Calculated properties

Pca2_1 HfO₂ (010) slab in vacuum (6 cation layers), polar axis c, 2×1 cell, bare, doped with 1 Si for Hf per 53 Å² cell, dopants in the second cation layer at the face with the higher vacuum level before doping by one-shot HSE06 on r2SCAN+rVV10 orbitals and geometries (remark: the same calculation in r2SCAN+rVV10 missed its lab check) -> segregation energy, E(Si at this site) − E(Si at slab center) -0.350 eV per Si
a free-standing (-111) film of 6 cation layers cut from monoclinic (P21/c) Hf0.5Zr0.5O2, Hf and Zr in alternate planes, 2×1 cell, bare, doped with 1 Si for Hf per 88 Å² cell, dopants in the second cation layer by one-shot HSE06 on r2SCAN+rVV10 orbitals and geometries (remark: the same calculation in r2SCAN+rVV10 missed its lab check) -> segregation energy, E(Si at this site) − E(Si at slab center) 0.013 eV per Si